Calculated properties

ZnRh2Te4 (Fd-3m), at 600 K | r2SCAN+rVV10 | frequency below which heat is carried in 100 nm grains (50%): 48 cm-1 | frequency below which heat is carried in 100 nm grains (90%): 115 cm-1
Gd2Hf2O5S2 (I4/mmm), at 600 K | r2SCAN | frequency below which heat is carried in 100 nm grains (50%): 69 cm-1 | frequency below which heat is carried in 100 nm grains (90%): 298 cm-1
Al4 As4 Se1 Zn1 (R3m, #160), at 300 kelvin | r2SCAN | frequency below which heat is carried in 100 nm grains (50%): 97 cm-1 | frequency below which heat is carried in 100 nm grains (90%): 153 cm-1
S2 Se1 Y2 (Immm, #71), at 600 kelvin | r2SCAN+rVV10 | frequency below which heat is carried in 100 nm grains (50%): 85 cm-1 | frequency below which heat is carried in 100 nm grains (90%): 181 cm-1
Ba3 Ir2 Mg1 O9 (P-3m1, #164), at 300 kelvin | r2SCAN | frequency below which heat is carried in 100 nm grains (50%): 78 cm-1 | frequency below which heat is carried in 100 nm grains (90%): 191 cm-1
ordered Ba0.5Sr0.5Te (R-3m, #166), at 600 kelvin | r2SCAN+rVV10 | frequency below which heat is carried in 100 nm grains (50%): 55 cm-1 | frequency below which heat is carried in 100 nm grains (90%): 90 cm-1
O7 Re1 Tb3 (Amm2, #38), at 300 kelvin | r2SCAN | frequency below which heat is carried in 100 nm grains (50%): 59 cm-1 | frequency below which heat is carried in 100 nm grains (90%): 210 cm-1
O6 Pt1 Sb1 Sr2 (C2/m, #12), at 600 kelvin | r2SCAN | frequency below which heat is carried in 100 nm grains (50%): 69 cm-1 | frequency below which heat is carried in 100 nm grains (90%): 328 cm-1
Lu2CdS4 (Fd-3m), at 600 K | r2SCAN | frequency below which heat is carried in 100 nm grains (50%): 41 cm-1 | frequency below which heat is carried in 100 nm grains (90%): 108 cm-1
SrLa2SnO6 (R-3), at 300 K | r2SCAN | frequency below which heat is carried in 100 nm grains (50%): 59 cm-1 | frequency below which heat is carried in 100 nm grains (90%): 281 cm-1
F4 La2 Te1 (R-3m, #166), at 600 kelvin | r2SCAN | frequency below which heat is carried in 100 nm grains (50%): 64 cm-1 | frequency below which heat is carried in 100 nm grains (90%): 163 cm-1
Ca2 Si1 (Fm-3m, #225), at 600 kelvin | r2SCAN | frequency below which heat is carried in 100 nm grains (50%): 99 cm-1 | frequency below which heat is carried in 100 nm grains (90%): 177 cm-1
Cu6 S8 Ta1 V1 (P-4m2, #115), at 600 kelvin | r2SCAN | frequency below which heat is carried in 100 nm grains (50%): 44 cm-1 | frequency below which heat is carried in 100 nm grains (90%): 71 cm-1
NaGdSe2 (R-3m), at 300 K | r2SCAN+rVV10 | frequency below which heat is carried in 100 nm grains (50%): 70 cm-1 | frequency below which heat is carried in 100 nm grains (90%): 140 cm-1
Cs1 La1 S2 (R-3m, #166), at 300 kelvin | r2SCAN+rVV10 | frequency below which heat is carried in 100 nm grains (50%): 58 cm-1 | frequency below which heat is carried in 100 nm grains (90%): 117 cm-1
Cr1 O6 Tb1 Te1 (P-31c, #163), at 600 kelvin | r2SCAN+U | frequency below which heat is carried in 100 nm grains (50%): 85 cm-1 | frequency below which heat is carried in 100 nm grains (90%): 327 cm-1
artroeite (PbAl(OH)2F3), at 300 kelvin | r2SCAN+rVV10 | frequency below which heat is carried in 100 nm grains (50%): 42 cm-1 | frequency below which heat is carried in 100 nm grains (90%): 254 cm-1
In1 Mg1 O4 Rh1 (P4_122, #91), at 300 kelvin | r2SCAN | frequency below which heat is carried in 100 nm grains (50%): 84 cm-1 | frequency below which heat is carried in 100 nm grains (90%): 215 cm-1
Ag6 O8 S1 Si1 (I4_1/amd, #141), at 300 kelvin | r2SCAN | frequency below which heat is carried in 100 nm grains (50%): 45 cm-1 | frequency below which heat is carried in 100 nm grains (90%): 286 cm-1
Ca2Ga2O2Se3 (P-3m1), at 300 K | r2SCAN+rVV10 | frequency below which heat is carried in 100 nm grains (50%): 75 cm-1 | frequency below which heat is carried in 100 nm grains (90%): 177 cm-1
Rb3 Sc3 Te8 Th1 (R-3m, #166), at 300 kelvin | r2SCAN+rVV10 | frequency below which heat is carried in 100 nm grains (50%): 43 cm-1 | frequency below which heat is carried in 100 nm grains (90%): 137 cm-1
Cu2MgSiSeS3 (Cm), at 300 K | r2SCAN | frequency below which heat is carried in 100 nm grains (50%): 50 cm-1 | frequency below which heat is carried in 100 nm grains (90%): 138 cm-1
O6 Ru1 Sb1 Sc1 (P4_2nm, #102), at 600 kelvin | r2SCAN | frequency below which heat is carried in 100 nm grains (50%): 106 cm-1 | frequency below which heat is carried in 100 nm grains (90%): 274 cm-1
Cu6 La6 O17 (P312, #149), at 300 kelvin | r2SCAN | frequency below which heat is carried in 100 nm grains (50%): 46 cm-1 | frequency below which heat is carried in 100 nm grains (90%): 219 cm-1
Gd2 S2 Te1 (P-3m1, #164), at 600 kelvin | r2SCAN+rVV10 | frequency below which heat is carried in 100 nm grains (50%): 57 cm-1 | frequency below which heat is carried in 100 nm grains (90%): 120 cm-1
O3 Sr1 V1 (P-1, #2), at 600 kelvin | r2SCAN+U | frequency below which heat is carried in 100 nm grains (50%): 81 cm-1 | frequency below which heat is carried in 100 nm grains (90%): 625 cm-1
B1 K1 Mg1 O3 (P2_13, #198), at 300 kelvin | r2SCAN | frequency below which heat is carried in 100 nm grains (50%): 70 cm-1 | frequency below which heat is carried in 100 nm grains (90%): 182 cm-1
Bi2 Ir2 Nb1 Sc1 (Pmn2_1, #31), at 300 kelvin | r2SCAN | frequency below which heat is carried in 100 nm grains (50%): 59 cm-1 | frequency below which heat is carried in 100 nm grains (90%): 103 cm-1
Cu2Mg(PO4)2 (P1), at 600 K | r2SCAN | frequency below which heat is carried in 100 nm grains (50%): 75 cm-1 | frequency below which heat is carried in 100 nm grains (90%): 232 cm-1
F1 O1 Y1 (Pbca, #61), at 600 kelvin | r2SCAN | frequency below which heat is carried in 100 nm grains (50%): 80 cm-1 | frequency below which heat is carried in 100 nm grains (90%): 268 cm-1
Ca5 Mn4 O9 (Cm, #8), at 300 kelvin | r2SCAN+U | frequency below which heat is carried in 100 nm grains (50%): 81 cm-1 | frequency below which heat is carried in 100 nm grains (90%): 305 cm-1
Al2 H3 O9 P3 (P6_3/m, #176), at 600 kelvin | r2SCAN | frequency below which heat is carried in 100 nm grains (50%): 72 cm-1 | frequency below which heat is carried in 100 nm grains (90%): 248 cm-1